rev-vdW-DF2//r²SCAN+rVV10 gives the etch step (*O)2SiF2 + CH2F2(g) → (*O)SiF3 + *OCH2F (CH2F2 breaking the Si-O back bond; once the site has reacted with 1 HF) on amorphous SiO2 with 4.1 OH per nm² (at the Si that starts bonded to F at 1.57, F at 1.58, O at 1.60 and O at 1.61 Å, whose 1.61 Å bond breaks, 1.45 nm² cell) (remark: r2SCAN+rVV10 missed its lab check on barriers; one patch of a glass that a learned potential made; one site of one small amorphous model; the surface is metastable, as it has a lower form) an activation barrier (from the adsorbed state) of 2.24 eV, a transition-state energy (relative to the separated reactants) of 1.79 eV and a reverse barrier of 2.20 eV.
rev-vdW-DF2//r²SCAN+rVV10 gives the etch step (*Si)2GeCl2 → the surface without it + GeCl2(g) (GeCl2 leaving; once the site has reacted with 1 Cl2; Ge in place of the reacting Si atom) on dimer-reconstructed Si(100)-(2×1) surface with each dimer atom capped by one Cl (1.18 nm² cell) (remark: r2SCAN+rVV10 missed its lab check on barriers; includes the strain of a crowded layer) an activation barrier of 0.94 eV and a reverse barrier (from the adsorbed products) of 0.87 eV.